With DFT (r2SCAN), we obtain for interstitial chlorine (Cl_i) in TiC (space group Fm-3m) (alternative low-energy site, Cl kicks out a host C atom and occupies its site, coordinated by 6 Ti and 5 C, 0.05 Å from the nearest ideal C position, with host C displaced off-lattice) a shortest Cl-Ti interatomic distance of 2.37 Å and a shortest Cl-C interatomic distance of 2.88 Å.